First-principles data

compound; space group; system; theory; remark; result
amorphous Si2N2O with 1.7 NH2, 3.4 OH and 3.4 NH per nm²; -; reaction aniline → NHPh* + H* (by N-H scission, opening one of the surface's Si-N bonds), 1.18 nm² cell; ωB97M-V//r²SCAN+rVV10; "r2SCAN+rVV10 missed its lab check on barriers; its edge-sharing tetrahedra may be unusually reactive; one patch of a glass that a learned potential made; the slab has a lower form"; "activation barrier from the adsorbed state 1.83 eV; ETS relative to the separated reactants 0.99 eV"
hydrogen interstitial close to the amorphous HfO2/amorphous InGaZnO4 interface; -; 5.6 Å into the amorphous HfO2 from interface 2, bonded to 1 O at charge +1, bonded to 2 Hf at charge -1; HISS; "one site in one model; one charge is only metastable; the same calculation in HSE06 missed its lab check"; thermodynamic charge-state transition energy (+1/-1) measured from the valence band top of amorphous InGaZnO4 4.28 eV
dissociative electron ionisation of an isolated GeH(NH2) molecule into GeH⁺, neutral NH2 and 2 outgoing electrons; -; -; B2GP-PLYP-D3(BJ)//ωB97X-D3(BJ); not checked against measurements; thermochemical threshold Eth(0 K) 11.49 eV
gas-phase reaction SiHMe(OEt)2 + H2O → SiH(OH)(OEt)2 + CH4; -; -; transition-state theory on PBE0-D3(BJ); "not checked against measurements; the barrier from the reactants' complex may be much higher"; "log10 k_eff (s⁻¹) per molecule at 100 Pa co-reactant pressure and 200 °C -16.2; log10 k_eff (s⁻¹) per molecule at 100 Pa co-reactant pressure and 300 °C -13.1; log10 k_eff (s⁻¹) per molecule at 100 Pa co-reactant pressure and 400 °C -11.0"
a shorted capacitor of wurtzite Ga0.67Sc0.33N (0001) between N-ended WN(0001) electrodes; -; 8 cation planes thick, ordered alloy with zigzag chains of the rarer cation, NiAs-type WN strained to fit the film, abrupt single-domain model, planes counted from the interface that the polarization points away from; r²SCAN+rVV10; "not checked against measurements; an electrode reconstructed"; "PDOS of cation plane 7 at the Fermi level 0.0049 per eV per cation; PDOS of cation plane 8 at the Fermi level 0.0062 per eV per cation"
Ru2Al3; I4/mmm; 0.2 at.% excess Al; RPBE + dilute-defect thermodynamics; "the same calculation in r2SCAN missed its lab check on diffusion in compounds; a lower path may exist; uses lower magnetic states in which it wasn't relaxed"; Q_eff (E_f + Em) for diffusion via Ru interstitials, ⊥ c, 300 °C 7.07 eV
clean Si0.5Ge0.5(001)-2×1, strained to the lattice of Si (−2.0%); -; reaction Al (adatom) + Si (top layer) → Al (top layer) + Si (adatom) (an adatom's exchange into the top layer), 2.36 nm² cell; RPBE//r²SCAN+rVV10; "not checked against measurements; one random arrangement of the alloy"; "net energy change on reaction, ΔE 0.36 eV; ΔEr (product at best site found) 0.32 eV"
low-cristobalite SiO2(101) with surface Si–CH3 species at an areal density of 4.9 nm⁻²; -; "C atom (in C5H8O2; bonded to 2 C and O) of reacted acetylacetone (enol) (turned into C6H11O2 (with CH3 from the slab, on Si)), coverage 0.61 per nm²"; r²SCAN ΔSCF on r²SCAN+rVV10 geometries; "not checked against measurements; other products may be lower"; "ΔBE(C 1s) vs. C bound to O and 2 C in Hacac(g), with bonds of 1.25, 1.43 and 1.50 Å to heavy atoms -1.80 eV; initial-state part of the C 1s shift (relative to C bonded to O and 2 C in gaseous Hacac, 1.25, 1.43 and 1.50 Å from its heavy neighbours) -0.89 eV; final-state (screening) part of the C 1s shift (relative to C bonded to O and 2 C in gaseous Hacac, 1.25, 1.43 and 1.50 Å from its heavy neighbours) -0.91 eV"
FeB-type TiSi; Pnma; -; RPBE + Boltzmann transport; the same calculation in r2SCAN missed its lab check; "electrical resistivity due to phonon scattering at 295 K, current along a 22.6 micro-ohm cm; ρph along the b axis at 295 K 22.4 micro-ohm cm; c-axis phonon-limited resistivity at 295 K 21.9 micro-ohm cm; direction-averaged phonon-limited resistivity at 295 K 22.3 micro-ohm cm"
amorphous GaZnO_x (Ga/Zn = 1/2); -; Zn atom (bonded to 4 O at 1.90 to 2.03 Å), defect-free, quenched sample 2; r2SCAN meta-GGA; "such values missed their lab check; a learned potential made the glass"; "⁶⁷Zn quadrupolar coupling constant C_Q 20.2 MHz; asymmetry parameter of the nuclear quadrupole interaction 0.78"
wurtzite Ga0.75Sc0.25N alloyed with Al at 8.33% of the cation sites; -; stress-free, one quasi-random Ga32Sc12Al4N48 cell; HSE06 hybrid DFT; this method missed its lab check; calculated E_gap (counting any defect levels) 3.78 eV
a-InGaZnO (In:Ga:Zn = 4:1:1); -; "In atom (bonded to 5 O; to 4 O without the defect; 3.97 Å from the defect) at an O vacancy (charge +2; the missing O was bonded to 2 In and 2 Ga; nearest metals Ga at 2.2 Å, In at 2.3 Å, In at 2.5 Å, Ga at 2.8 Å and Zn at 3.3 Å)"; r2SCAN meta-GGA; "not checked against measurements; a learned potential made the glass; includes a lasting rearrangement of the glass; without the cell's charged background, about 0.2 eV higher per unit of positive charge; with the core hole its sign may differ"; "initial-state indium 1s core-electron binding energy minus its mean value in the film without defects 0.38 eV; initial-state In 1s core-level binding energy shift relative to the same atom in the defect-free structure -0.31 eV"
H2(ad) on a Rh(111) slab preloaded with 2.5 acac ligands per nm²; -; 1.57 nm² cell, acac: acetylacetonate; RPBE//rev-vdW-DF2; "the same calculation in rev-vdW-DF2 missed its lab check on clean surfaces; it may split as it lands; the clean surface's cell may differ in width"; weakening of adsorption relative to the clean surface (positive if weaker) 0.20 eV
[MnCl3(H2O)2]- (solvent: water); -; trigonal bipyramidal, sextet; ωB97M-V/SMD//B3LYP-D4 with no outer waters; -; "E_HOMO -9.056 eV; LUMO level (possibly a diffuse orbital) 0.592 eV; implicit-solvent free energy of solvation -250.5 kJ/mol; dipole moment (origin at the center of mass) 4.95 D"
zincblende SiC; -; C-site Sn (Sn_C); HSE06 hybrid DFT; -; lowest thermodynamically stable charge state 0.00 e
sapphire (Al2O3); -; Al-site Fe (Fe_Al), neutral, 5 unpaired electrons, 1e20 defects/cm³, averaged over directions; HSE06 (partly with r²SCAN force constants) + T-matrix and Boltzmann transport; "the same calculation in r2SCAN missed its lab check; leaves out scattering by the defect's spin or reorientation"; "κ_lat at room temperature with the defects modeled as pure mass disorder 34.6 W m⁻¹ K⁻¹; LTC at room temperature with the defect modelled solely by changes in interatomic force constants 36.3 W m⁻¹ K⁻¹"
amorphous InGaZnO4 of low density (5.53 g/cm³); -; In atom (bonded to 6 O at 2.15 to 2.25 Å), defect-free, quenched sample 2; LAK on r²SCAN geometries; "such values missed their lab check, which had only other elements; a learned potential made the glass; the sign means little, as η is near 1"; ¹¹⁵In quadrupolar coupling constant C_Q -123 MHz
gaseous W(N2); -; name: (dinitrogen)tungsten; binary-encounter-Bethe (BEB) theory on Hartree-Fock orbitals with an ωB97M-V threshold; "not checked against measurements; its ionization threshold is unsure; Hartree-Fock's electronic state may differ from DFT's; a ground state's spin is unsure"; "electron collisional ionisation rate coefficient in a Maxwellian plasma with kT_e = 2 eV 1.1e-15 m³/s; electron collisional ionisation rate coefficient in a Maxwellian plasma with kT_e = 3 eV 5.5e-15 m³/s; electron collisional ionisation rate coefficient in a Maxwellian plasma with kT_e = 5 eV 2.3e-14 m³/s; electron collisional ionisation rate coefficient in a Maxwellian plasma with kT_e = 10 eV 8.3e-14 m³/s"
GeSi3; P-4m2; Ge-site Mo (Mo_Ge), an ordered alloy, in the growth that favours it most, with chemical potentials relative to the elements of -1.41 eV for Mo and 0 eV for Ge; r²SCAN with HSE06 band edges; "the defect may not keep this charge in a larger cell; not checked against measurements"; formation energy in the -2 charge state with the Fermi level at the valence band maximum 6.36 eV
abstraction reaction ZrF4 + SiH3 → ZrF3 + SiH3F in the gas phase; -; -; ωB97X-D3(BJ); -; "d(Zr-F) for the reacting bond of reactant 1 1.90 Å; MBO of the reacting Zr–F bond in reactant 1 0.92; Zr Hirshfeld charge (first reactant) 1.06 e"
vacant O site with NH introduced, located close to where amorphous SiO2 meets amorphous InGaZnO4 in model 2; -; 5.7 Å into the amorphous SiO2 from interface 1; HISS; "one site in one model; not checked against measurements"; "ΔE_pass vs. gas-phase N2 and H2 molecules, negative if exothermic, EF at the mid-gap of a-InGaZnO4 -2.00 eV; passivation reaction energy (negative if exothermic) from NH3, releasing H2, Fermi level at mid-gap of amorphous InGaZnO4 -0.77 eV"
a-InGaZnO (In:Ga:Zn = 2:1:2); -; "O atom (neighbours Ga at 1.81 Å (which has 4 O), In at 2.11 Å (5 O), In at 2.16 Å (5 O); 2.63 Å from the defect) at interstitial H (charge -1; as H on metal; nearest metals In at 1.8 Å, In at 2.0 Å, In at 3.0 Å, Ga at 3.0 Å and Zn at 3.2 Å)"; r2SCAN meta-GGA; "such values missed their lab check; a learned potential made the glass; usually not the lowest form at this charge"; "¹⁷O quadrupole coupling constant (C_Q) 4.16 MHz; asymmetry parameter of the nuclear quadrupole interaction 0.49"
Cu; Fm-3m; Zr solute substituting for Cu at the 60° dislocation with Burgers vector 1/2⟨110⟩, Burgers vector 1/2⟨110⟩, line along ⟨110⟩, glide plane (111), one defect per 7.6 Å of line; DFT (PBEsol); -; "shortest interatomic distance to Zr in the bulk crystal 2.57 Å; Lowdin charge of Zr, bulk -0.60 e"
nickel–platinum neutral-atom pair in isolation; -; lowest electronic state found, head-on collision, by centre-of-mass energy; scalar-relativistic ωB97M-V; not checked against measurements; "minimum internuclear distance at a collision energy of 300 eV 0.868 Å; minimum internuclear distance at a collision energy of 1000 eV 0.654 Å; minimum internuclear distance at a collision energy of 3000 eV 0.4801 Å"
MoBr2⁻ + Br dissociation channel of electron attachment to an isolated MoBr3 molecule; -; -; PBE0-D3(BJ)//ωB97X-D3(BJ); not checked against measurements; thermochemical threshold Eth(0 K) 0.74 eV
bare C54-TiSi2(001); -; C atom (bonded to H, C and N) of intact adsorbed pyrrole, coverage 0.64 per nm²; PBEsol ΔSCF on r²SCAN+rVV10 geometries; "its lab check passed, but had no case like this; the thin slab distorts; the surface is metastable, as it has a lower form"; C 1s BE (vs. EF, one-point calibration to experiment) 285.23 eV
a-InGaZnO (In:Ga:Zn = 1:2:1); -; "O atom (neighbours Ga at 1.85 Å (which has 4 O), Ga at 1.85 Å (4 O), Ga at 2.04 Å (6 O); 2.68 Å from the defect) at an O vacancy (charge +2; the missing O was bonded to 2 In and 1 Ga; nearest metals In at 2.4 Å, Ga at 2.6 Å, Ga at 2.8 Å, In at 3.0 Å and Ga at 3.2 Å), 1 eV broadening, energy scale calibrated to ZnO's measured peak"; r²SCAN with half a core hole; "not checked against measurements; a learned potential made the glass"; "O K-edge absorption intensity at the top of peak 1 of 2 (as a cross section) 1.75 Mb; X-ray absorption cross-section σ at the 2nd of 2 O K-edge peaks 0.74 Mb"
second transition state in the aqueous cleavage of the Si-O bond of Si(OH)3-OZr(OH)3 (a cluster model of a silicate of Zr) by OH⁻; -; "3 further explicit waters, etchant at 1 mol/L, associative path; at this point: H transfer"; ωB97M-V/SMD//B3LYP-D4; -; "Wiberg bond index of the Si–O bond to the leaving group 0.59; net atomic charge of the silicon centre from intrinsic atomic orbitals 1.88 e; IAO charge on the leaving O -0.85 e"
BaAg2Ge2; I4/mmm; r2SCAN structure; r²SCAN + Boltzmann transport with a constant relaxation time; this method missed its lab check on Hall coefficients for a constant mean free path; "low-field Hall coefficient R0 for H ∥ a at T = 295 K 0.419 ×10⁻¹⁰ m³/C; low-field ordinary Hall coefficient RH at 295 K for B ∥ c -0.517 ×10⁻¹⁰ m³/C; direction-averaged ordinary low-field Hall coefficient RH at 295 K (negative for electrons) 0.107 ×10⁻¹⁰ m³/C"
amorphous hydrogenated silicon with 10 at.% hydrogen content (simulated as H12Si108); -; reaction Si-H + H2 → Si-H + H2 of one molecule with one Si-H bond, at one 1.49 Å bond picked as typical, with the attacked Si bonded to 1 H and 3 Si, and the leaving H to 1 Si, with the molecule beside it, before it reacts; r²SCAN+rVV10; a learned potential made the glass; "Si–H distance (attacked atom to leaving atom) 1.49 Å; Si–H attack distance (target atom to the attacking atom of the molecule) 3.31 Å; r(attacking H···transferred H) 0.75 Å; distance of the transferred hydrogen atom from the leaving hydrogen atom 2.04 Å"
gas-phase electron-impact dissociative ionization CF3I + e⁻ → F⁺ + CF2I + 2e⁻; -; -; ωB97M-V//ωB97X-D3(BJ); -; thermochemical threshold Eth(0 K) 22.60 eV
the gas-phase dissociation 1,4-C6H4(NH2)2 → C6H6N (SMILES Nc1cc[c]cc1) + NH2; -; parent molecule: 1,4-diaminobenzene; ωB97M-V//ωB97X-D3(BJ); not checked against measurements; BDE at 0 K 4.46 eV